First-principles data

HSE06 hybrid DFT predicts that Al3NiCo2 [P3m1] (remark: doubtful: it includes the strain energy of another functional's geometry) has a formation energy of -0.20 eV per atom.
r²SCAN+rVV10 predicts that Cu5Ni6Ta [P2/m] has a formation energy of -0.03 eV per atom.
HSE06 hybrid DFT predicts that Cu2Pt3 [P4/m] (remark: doubtful: it includes the strain energy of another functional's geometry) has a formation energy of -0.15 eV per atom.
AM05 gives thortveitite-type scandium pyrosilicate (remark: doubtful: it includes the strain energy of another functional's geometry) a formation energy of -3.16 eV per atom.
DFT (PBEsol) predicts that Cs3RbAg2PAs [Pm] has a formation energy of -0.34 eV per atom.
DFT-LDA gives Ru4PdSi5 [P4/mmm] (remark: doubtful: it includes the strain energy of another functional's geometry) a formation energy of -0.59 eV per atom.
SevenNet-0 (machine-learned potential) gives SnCo2U2 [P4/mbm] a formation energy of -0.27 eV per atom.
DFT (PBEsol) predicts that CdCuAgSiTe4 [I-4] has a formation energy of -0.12 eV per atom.
r2SCAN meta-GGA predicts that Al2ZnLa4 [R-3m] has a formation energy of -0.27 eV per atom.
SCAN predicts that Ga2MgSe3Te [C2] (remark: doubtful: it includes the strain energy of another functional's geometry) has a formation energy of -0.78 eV per atom.
r2SCAN meta-GGA gives PtCo2Fe6 [Immm] a formation energy of -0.18 eV per atom.
AM05 gives Pt2Mo3Nb3 [R32] (remark: doubtful: it includes the strain energy of another functional's geometry) a formation energy of -0.26 eV per atom.
optPBE-vdW predicts that Ni4Pd2Co [R3m] (remark: doubtful: it includes the strain energy of another functional's geometry) has a formation energy of 0.10 eV per atom.
HSE06 hybrid DFT predicts that Pt2TaSi3 [Pmc2_1] (remark: doubtful: it includes the strain energy of another functional's geometry) has a formation energy of -0.73 eV per atom.
PET-MAD-S 1.6 (machine-learned potential) predicts that orthorhombic CsPbBr3 [Pnma] has a formation energy of -1.62 eV per atom.
PET-OMat-S (machine-learned potential) gives Ru5Ni2 [R-3m] a formation energy of 0.15 eV per atom.